{"formula": "product complex of the gas-phase ligand exchange SiH3N(CH3)2 + In(CH3)3 → SiH2(CH3)(N(CH3)2) + InH(CH3)2", "case": "singlet spin state", "xc": "ωB97X-D3(BJ)", "In-H bond distance (bond that forms during the reaction) [Å]": 1.75, "indium-hydrogen bond order from Mayer analysis for the bond that the reaction forms": 0.91}
{"formula": "Si(100)-2×1 fully terminated by H–Si–Si–H dimers", "case": "reaction Si-H* + SiH3(NMe2) → Si-SiH3* + HNMe2 (ligand exchange on a hydrogen-ended surface), calculated in a cell of 1.18 square nanometers", "xc": "transition-state theory on r2SCAN+rVV10", "remark": "not checked against measurements", "base-10 logarithm of the forward reaction rate constant (s⁻¹) from the adsorbed complex at 300 °C": 2.8, "base-10 logarithm of the forward reaction rate constant (s⁻¹) from the adsorbed complex at 400 °C": 4.1}
{"formula": "cubic yttria", "sg": "Ia-3", "case": "germanium–aluminum complex (Ge_Y–Al_Y), charge 0, spin 1/2, on the Y site with 6 O at a mean 2.28 Å and the Y site with 6 O at a mean 2.28 Å, about C1 symmetry, nucleus: O with 1 Ge at 1.82 Å and 2 Y at 2.25 to 2.32 Å, 1.82 Å from the atom with the most spin", "xc": "PBEsol on HSE06 geometries", "remark": "this charge is never the stable one", "isotropic ¹⁷O hyperfine constant A_iso [MHz]": -41.3, "A_dip(¹⁷O) (A∥ = A_iso + 2A_dip) [MHz]": -13.7, "¹⁷O NQCC [MHz]": -5.05, "net spin within the atom's Voronoi cell [electrons]": 0.090}
{"formula": "2H-tungsten disulfide", "case": "hydrogen–niobium complex (H_i–Nb_W), 2H polytype, at the measured lattice, charge 0, atom: Nb with 1 H at 1.90 Å and 6 S at 2.43 to 2.47 Å, part of the defect", "xc": "HSE06 ΔSCF on r2SCAN geometries", "remark": "such values missed their lab check, which had only other elements", "Nb 3d binding energy minus that of niobium substituting for tungsten in charge state -1 [eV]": 0.83}
{"formula": "a-In–Ga–Zn–O with cation ratio In:Ga:Zn = 1:1:4", "case": "In atom (bonded to 6 O at 2.09 to 2.24 Å), defect-free, melt-quenched sample 5", "xc": "HSE06 on r2SCAN geometries", "remark": "such values missed their lab check, which had only other elements; a learned potential made the glass", "¹¹⁵In C_Q [MHz]": -174}
{"formula": "V-doped anatase TiO2 (4 V on Ti sites and 1 Ti vacancy per 16 formula units)", "case": "lowest in energy of the arrangements tried, cell shape and volume relaxed", "xc": "PBEsol", "remark": "the same calculation in r2SCAN+rVV10 missed its lab check; these methods wrongly put other TiO2 phases below rutile", "E − E_rutile [meV per formula unit]": -70.0}
{"formula": "clean Al(111) single-crystal surface", "case": "ordered monolayer of the thiol C11H25NS (R-SH → RS* + ½ H2, R = 11-aminoundecyl)", "xc": "optB88-vdW on rev-vdW-DF2 geometries", "remark": "not checked against measurements; a thicker slab binds a little more weakly; a small difference, which magnifies errors", "ΔE per added molecule (3.63 → 4.15 molecules/nm², ΔE < 0 favorable) [eV]": -2.3, "ΔE per added molecule (4.15 → 4.84 molecules/nm², ΔE < 0 favorable) [eV]": -2.5}
{"formula": "SiH3N(CH3)2* dissociation into SiH2N(CH3)2* and H* on the Si-terminated (112) surface of tetragonal WSi2 with 6.4 preadsorbed Br atoms per nm²", "case": "1.24 nm² of surface per periodic cell", "xc": "r2SCAN+rVV10//rev-vdW-DF2", "remark": "the same calculation in rev-vdW-DF2 missed its lab check on clean surfaces' barriers; the surface itself rearranges; the layer has a lower arrangement that the search missed; the layer rearranges into a higher form than its reference, and a lower one may exist; DFT didn't follow the whole path", "activation energy from the adsorbed reactant [eV]": 0.93}